Simulation summary

| Crystal | Space group | System | Theory | Remark | Result | lab value |
|---|---|---|---|---|---|---|
| LiSr$_{3}$SbO$_{6}$ | R$\bar{3}$c | neutral Sr vacancy defect, relative to the pure elements, supercell of 44 atoms | GGA-PBE | - | ΔE$_{f}$ 8.17 eV | - |
| TiNbN2 | I41/amd | (001) surface, 8.6 Å film | DFT-LDA | - | density of states N(E) averaged over approximately E$_{F}$ ± 0.2 eV 0.499 states/eV per atom | - |
| InH$_{3}$O$_{3}$ | P6$_{3}$/m | - | B3LYP | - | calculated band-gap energy 4.55 eV | InH3O3 (Im-3): band gap 5.15 eV |
| H4CoO2Cl2 | C2/m | Te substituting for Cl, 25% Te | r²SCAN | - | calculated HOMO-LUMO gap 0.000 eV | - |
| BaLi2GeS4 | I-42m | (100) surface, 16.7 Å film | HSE06@PBE | - | E$_{vac}$ − E$_{VBM}$ 6.82 eV | - |
| Mg$_{2}$ZnCl$_{6}$ | C2/m | isolated sheet, 1 ML | DFT-LDA | - | m$_{e}$* 0.48 m0 | - |
| aluminum phosphide | - | (110) surface slab, around 12 angstroms thick, outermost phosphorus swapped out for nitrogen | GGA-PBEsol | - | calculated band-gap energy 0.55 eV | - |
| InGaNAs | R3m | C substituting for N, 1 in 7 | GGA-PBE | - | substitutional energy 1.54 eV | - |
| boron nitride | - | (110) surface slab, around 9 angstroms thick, outermost boron swapped out for gallium | GGA-PBE | - | mean distance to the closest neighbouring atom 1.611 Å; thickness t measured between outermost atomic centres 8.464 Å; distance from a substituted site to the nearest host atom in the film 1.921 Å | - |
| NbW2Mo | C2/m | neutral Nb-on-Mo antisite, 32-atom cell | GGA-PBE | - | average outward movement of the atoms coordinating the defect site 0.019 Å; largest atomic shift in the host crystal 0.022 Å | - |
| ordered Ge$_{1.5}$Si$_{1.5}$N$_{4}$ | R3 | C-for-N substitution (next to 3 Si), sublattice concentration 1/16 | r²SCAN | - | M$_{tot}$ per cell 0.999 Bohr magnetons; maximum local spin moment 0.384 Bohr magnetons | - |
| ordered MoS$_{1.25}$Se$_{0.75}$ | Pm | neutral Se-on-S antisite (site 1 of 5), simulation box of 24 atoms | PBE+D3(BJ) | - | calculated largest spacing between adjacent energy levels near the Fermi level 0.623 eV; calculated HOMO-LUMO gap 0.623 eV | - |
| CoNiAl$_{2}$ | P2$_{1}$ | (0 0 1) surface, t$_{film}$ = 9.1 Å | GGA-PBEsol | - | surface energy per unit area 2.73 J m⁻² | - |
| cobalt aluminide | P$\bar{6}$m2 | - | GGA-PBEsol | - | cell volume per atom 11.9 A^3/atom | - |
| ilmenite sodium antimonate | R$\bar{3}$ | - | RPBE | - | m$_{e}$* 0.41 m0 | - |
| ZrNbO$_{4}$ | P$\bar{4}$m2 | neutral Nb-on-Zr antisite, simulation box of 24 atoms | AM05 | doubtful | density of states N(E) averaged over approximately E$_{F}$ ± 0.4 eV 0.635 states/eV per atom | - |